Task: estimate the r²SCAN+U shifted to the HSE06 gap result for Ba4CoNbO8 in Cmmm.
Answer: index of refraction for a-polarized light (589 nm) 2.10, real part of the refractive index for E ∥ b at 589 nm 2.25 and nc(589 nm) 2.10